DFT results

At the HSE06 level, a F_O-F_O pair in alpha-aluminum(III) oxide in R-3c, rhombohedral (charge +1, spin 1/2, about C2 symmetry, nucleus: O with 4 Al at 1.80 to 1.99 Å, 1.8 Å from the atom with the most spin, mean of 2 alike, the higher in isotropic coupling's size of 2 such) (remark: this charge is never the stable one) shows an isotropic ¹⁷O hyperfine coupling a of -12.6 MHz, an axial ¹⁷O hyperfine coupling b (A∥ = a + 2b) of -1.13 MHz, a quadrupole coupling eQVzz/h of ¹⁷O of 2.63 MHz, a field-gradient asymmetry η of 0.41, a net spin on the atom (in its Voronoi cell) of 0.006 electrons and a net s spin on the atom (in its PAW sphere) of 0.001 electrons.
According to HSE06, La on Zr's site next to Sc on Zr's site in monoclinic ZrO2 in P21/c (charge -1, spin 1/2, about C1 symmetry, nucleus: O with 3 Zr at 2.05 to 2.15 Å, 4.91 Å from the atom with the most spin) (remark: this charge is never the stable one) has an isotropic ¹⁷O hyperfine coupling a of -2.93 MHz, an axial ¹⁷O hyperfine coupling b (A∥ = a + 2b) of -2.69 MHz, a quadrupole coupling eQVzz/h of ¹⁷O of -0.58 MHz, a field-gradient asymmetry η of 0.84, a net spin on the atom (in its Voronoi cell) of 0.015 electrons and a net p spin on the atom (in its PAW sphere) of 0.013 electrons.
According to r2SCAN on HSE06 geometries, Sc on Hf's site next to Zr on Hf's site in monoclinic HfO2 in P21/c (charge 0, spin 1/2, about C1 symmetry, nucleus: O with 3 Hf at 2.04 to 2.18 Å, 2.71 Å from the atom with the most spin) (remark: in a test radical the isotropic part was over 25% off the all-electron value) has an isotropic ¹⁷O hyperfine coupling a of -13.2 MHz and an axial ¹⁷O hyperfine coupling b (A∥ = a + 2b) of -11.7 MHz.
At the PBEsol on HSE06 geometries level, a F_O-Y_Ge pair in α-quartz germanium(IV) oxide (charge +1, spin 1/2, about C1 symmetry, nucleus: O with 1 Ge at 1.80 Å and 1 Y at 2.63 Å, with the most spin) shows an isotropic ¹⁷O hyperfine coupling a of -22.6 MHz, an axial ¹⁷O hyperfine coupling b (A∥ = a + 2b) of -112 MHz, a quadrupole coupling eQVzz/h of ¹⁷O of -10.9 MHz and a net spin on the atom (in its Voronoi cell) of 0.779 electrons.
At the HSE06 level, Al on Zr's site next to Ta on Hf's site in HfZrO4 in Pc (polar orthorhombic phase, Hf and Zr in alternate (001) planes, charge +1, spin 1/2, about C1 symmetry, nucleus: O with 1 Al at 1.98 Å, 1 Zr at 2.04 Å and 1 Hf at 2.15 Å, 2.43 Å from the atom with the most spin) (remark: a lower, rearranged state exists) shows an isotropic ¹⁷O hyperfine coupling a of -24.3 MHz, an axial ¹⁷O hyperfine coupling b (A∥ = a + 2b) of -20.3 MHz, a quadrupole coupling eQVzz/h of ¹⁷O of -1.47 MHz, a field-gradient asymmetry η of 0.67, a net spin on the atom (in its Voronoi cell) of 0.118 electrons and a net s spin on the atom (in its PAW sphere) of 0.004 electrons.
According to r2SCAN on HSE06 geometries, a Ca_Ga-In_Ga pair in beta-gallium sesquioxide in C2/m, monoclinic (charge 0, spin 1/2, on the Ga site with 6 O at a mean 2.00 Å and the Ga site with 6 O at a mean 2.00 Å, about C1 symmetry, nucleus: O with 3 Ga at 1.86 to 1.95 Å, 2.76 Å from the atom with the most spin) (remark: in a test radical the isotropic part was over 25% off the all-electron value) has an isotropic ¹⁷O hyperfine coupling a of -9.70 MHz and an axial ¹⁷O hyperfine coupling b (A∥ = a + 2b) of -10.1 MHz.
At the HSE06 level, Ca on Y's site next to Zr on Y's site in cubic Y2O3 in Ia-3 (charge +1, spin 1/2, on the Y site with 6 O at a mean 2.28 Å and the Y site with 6 O at a mean 2.28 Å, about C1 symmetry, nucleus: O with 4 Y at 2.25 to 2.34 Å, 2.85 Å from the atom with the most spin) shows an isotropic ¹⁷O hyperfine coupling a of -6.97 MHz, an axial ¹⁷O hyperfine coupling b (A∥ = a + 2b) of -10.0 MHz, a quadrupole coupling eQVzz/h of ¹⁷O of 0.88 MHz, a field-gradient asymmetry η of 0.88, a net spin on the atom (in its Voronoi cell) of 0.058 electrons and a net s spin on the atom (in its PAW sphere) of 0.001 electrons.